{"compound": "Y3BiO", "space_group": "#221", "method": "TPSS", "mean atomic volume [Å³/atom]": 22.1}
{"compound": "NiAs-type scandium monotelluride", "method": "HISS", "remark": "doubtful", "mean carrier speed at the Fermi energy [10⁵ m/s]": 5.081}
{"compound": "HfIr", "space_group": "#123", "method": "AM05", "DOS within ~0.2 eV of E_F [states/eV per atom]": 0.745, "mean carrier speed at the Fermi energy [10⁵ m/s]": 5.197}
{"compound": "NbWRu6Si4", "space_group": "#139", "system": "6 GPa", "method": "HISS", "mean atomic volume [Å³/atom]": 12.7}
{"compound": "fluorite-type PtIn2", "system": "biaxially strained by +2.4% in the (111) plane", "method": "PET-OMAD-S (machine-learned potential)", "remark": "without LO-TO splitting", "highest phonon wavenumber at q = 0 (without LO–TO splitting) [cm-1]": 138}
{"compound": "In3Al2P2Sb3", "space_group": "R3m", "system": "-3% biaxial strain in the (0001) plane", "method": "DFT-r2SCAN", "wavenumber of the lowest-lying optical phonon at the Brillouin zone centre (negative if imaginary) [cm-1]": 29.66}
{"compound": "YAlIn2F8", "space_group": "P-1", "method": "DFT-PBEsol", "B_0 [GPa]": 24}
{"compound": "Zr8FeNi3", "space_group": "P422", "method": "DFT-HSE06", "DOS within ~0.4 eV of E_F [states/eV per atom]": 0.742, "maximum phonon frequency at Γ (simulation cell) [cm-1]": 228.9, "E_mix (ref. Zr2Ni and Zr2Fe, both I4/mcm) [meV per atom]": 13.09}
{"compound": "Ti3Zn2Ga", "space_group": "#65", "method": "DFT-r2SCAN", "mean atomic volume [Å³/atom]": 15.3}
{"compound": "Ba5Mg", "space_group": "#189", "method": "WC", "DOS within ~0.2 eV of E_F [states/eV per atom]": 1.337}
{"compound": "HfMo2O", "space_group": "#65", "method": "MACE-MPA-0 (machine-learned potential)", "remark": "doubtful: it relaxed to a cell whose proportions differ from the given one's by over 8%", "mean atomic volume [Å³/atom]": 15.5}
{"compound": "LiNbTe2", "space_group": "#194", "method": "DFT (LDA)", "CBM effective mass [m₀]": 0.47}
{"compound": "CdBe3S3Se", "space_group": "#25", "system": "uniaxial ε_[100] = +3%, ε_⊥ = 0", "method": "DFT-r2SCAN", "remark": "without LO-TO splitting", "highest phonon wavenumber at q = 0 (without LO–TO splitting) [cm-1]": 594}
{"compound": "NaAgPtH6", "space_group": "#149", "method": "DFT-HSE06", "formation energy [eV atom⁻¹]": -0.17}
{"compound": "BaMnSO", "space_group": "#11", "system": "in the BaCoSO lattice", "method": "DFT-HSE06", "maximum phonon frequency at Γ (simulation cell) [cm-1]": 655.6}
{"compound": "Sr2Bi2O7", "space_group": "#74", "method": "DFT-PBEsol", "remark": "doubtful", "static dielectric constant κ": 24.1}
{"compound": "Pb3Sn3Se2Te4", "space_group": "C2/m", "system": "+1.5% biaxial strain in the (010) plane", "method": "SevenNet-0 (machine-learned potential)", "E_strained − E_unstrained [meV per atom]": 2.938, "mean in-plane normal stress in the tension-positive convention [GPa]": 0.934}
{"compound": "Pd7In", "space_group": "#139", "method": "MS-B86bl", "mean atomic volume [Å³/atom]": 15.3}
{"compound": "Lu2S2Te", "space_group": "#71", "method": "DFT-PBEsol", "mean atomic volume [Å³/atom]": 27.2}
{"compound": "Al5B2P2As5", "space_group": "#160", "method": "DFT-r2SCAN", "lattice constant a [Å]": 3.800, "unit-cell edge length c [Å]": 65.91, "crystallographic density D_x [g/cm3]": 3.584, "average nearest-neighbor distance ⟨d_NN⟩ [Å]": 2.279}
{"compound": "ZrRu2Ge", "space_group": "#225", "method": "PET-OMAD-S (machine-learned potential)", "B_0 [GPa]": 214}
{"compound": "SrIr2As2", "space_group": "#139", "method": "HISS", "B_0 [GPa]": 104}
{"compound": "Sc2ZnO4", "space_group": "R3m", "method": "SOGGA11", "mean atomic volume [Å³/atom]": 12.7}
{"compound": "ScSbCo2O6", "space_group": "#146", "method": "SCAN+rVV10", "remark": "not the ground state", "largest local magnetic moment (spin contribution) [μB]": 2.685}